DFT results

crystal & functional & Bi-N bond length to the leaving ligand in the reactant [Å] & sum of Wiberg-Mayer bond orders to the leaving ligand & relaxed force constant of the bond that breaks [N/m] & Bader charge of the leaving ligand in the reactant [e] & unrelaxed electronic dissociation energy [kJ mol⁻¹] \\
\hline
gas-phase reaction BiMe2(NEtMe) → BiMe2 + NEtMe & PBE0-D3(BJ) & 2.181 & 0.80 & 195 & -0.48 & 191 \\